When the reaction O-H* + ZnEt2 → O-ZnEt* + C2H6 (ZnEt2 = diethylzinc) at a full inhibitor layer of aniline (bound by aniline + OH* → C6H6N* + H2O; 4.2 per nm²), less one molecule per cell, on amorphous HfO2 with 6.7 OH per nm² (1.19 nm² cell, gas at 10 Pa) is calculated with transition-state theory on rev-vdW-DF2//r²SCAN+rVV10 (remark: not checked against measurements; one patch of a glass that a learned potential made; with estimated vibrations), the log10 of the net rate per site in s⁻¹, ignoring competing reactions (150 °C) is -2.4, the log10 of the net rate per site in s⁻¹, ignoring competing reactions (250 °C) is -2.2 and the log10 of the net rate per site in s⁻¹, ignoring competing reactions (350 °C) is -2.0.